DFT results

formula, case, theory, remark, solute contribution to the specific grain boundary resistance [fΩ m²], resistance-area product [fΩ m²], mean electron reflection probability [%], Landauer conductance per unit area [×10¹⁵ S/m²]
Mg-doped Σ7 (321)[-111] symmetric tilt grain boundary of fcc Rh, "substitutional (Rh replaced), solute loading 3.7 atoms per nm²", PBEsol + Landauer transport, the same calculation in r2SCAN missed its lab check on pure metals' clean boundaries; the solute changed the boundary's structure; may not be converged, 0.151, 0.657, 60.1, 0.9149
Ag at the (20-21)[1-210] symmetric tilt boundary in hexagonal close-packed Ru, "substitutional (Ru replaced), solute loading 4.18 atoms per nm²", LAK + Landauer transport, the same calculation in r2SCAN missed its lab check on pure metals' clean boundaries; may not be converged, 0.244, 0.710, 51.7, 0.7271
C impurity in a Σ13 [001](510) symmetric tilt boundary of BCC W, "interstitial occupancy, solute areal density of 3.91×10¹⁴ cm⁻²", r²SCAN + Landauer transport, this method missed its lab check on pure metals' clean boundaries; may not be converged, 0.693, 1.48, 56.5, 0.3818
MnP-type NiSi (011) twin boundary with W in place of Si, with 1.51 solute atoms per square nanometre, LAK + Landauer transport, the same calculation in r2SCAN missed its lab check on pure metals' clean boundaries; the solute changed the boundary's structure; may not be converged, 0.14, 2.03, 53.2, 0.2621
Mg impurity in a Σ7 [-111](321) symmetric tilt boundary of BCC Mo, "substitutional (Mo replaced), solute loading 2.69 atoms per nm²", r²SCAN + Landauer transport, this method missed its lab check on pure metals' clean boundaries; may not be converged, 0.201, 0.967, 53.5, 0.5535
Mo-for-Si substitution at the (113) twin boundary of C54-TiSi₂, "1.4 solute atoms per square nanometre, a-axis shortest, c-axis longest", r²SCAN + Landauer transport, this method missed its lab check on pure metals' clean boundaries; may not be converged, 0.080, 1.75, 51.2, 0.2930
Ni_Al substitution at the Σ3 (111)[1-10] STGB in CsCl-type RuAl, with 1.62 solute atoms per square nanometre, r²SCAN + Landauer transport, this method missed its lab check on pure metals' clean boundaries; may not be converged; its magnetic state is unsure, 0.32, 1.83, 71.7, 0.3927
Co at the Σ3(112)[1-10] symmetric tilt GB in fcc Cu, "substitutional (Cu replaced), solute loading 6.39 atoms per nm²", LDA + Landauer transport, the same calculation in r2SCAN missed its lab check on pure metals' clean boundaries; the solute hardly binds there; the solute's site lies off the boundary plane; the functionals differ widely on the added resistance; what a magnetic solute adds depends strongly on the functional; may not be converged, 0.238, 0.339, 27.7, 0.8168
Ru_Al substitution at the Σ3 (111)[1-10] STGB in CsCl-type NiAl, with 1.76 solute atoms per square nanometre, r²SCAN + Landauer transport, this method missed its lab check on pure metals' clean boundaries; may not be converged, 0.317, 1.02, 52.3, 0.5146
Cu substituting for Si at the Σ9 (221)[1-10] symmetric tilt grain boundary of fluorite CoSi₂, with 0.79 solute atoms per square nanometre, LAK + Landauer transport, the same calculation in r2SCAN missed its lab check on pure metals' clean boundaries; may not be converged, -0.060, 1.99, 61.6, 0.3094
Sn at the Σ5 (310)[001] symmetric tilt grain boundary in fcc Ir, "substituting for Ir, 1.07 solute atoms per nm²", PBEsol + Landauer transport, the same calculation in r2SCAN missed its lab check on pure metals' clean boundaries; may not be converged, 0.005, 0.789, 61.9, 0.7844
Ti at the Σ3 (111)[1-10] symmetric tilt grain boundary (coherent twin) in fcc Al, "substituting for Al, 1.21 solute atoms per nm²", LAK + Landauer transport, the same calculation in r2SCAN missed its lab check on pure metals' clean boundaries; the solute hardly binds there; the solute's site lies off the boundary plane; may not be converged, 0.152, 0.287, 28.2, 0.9839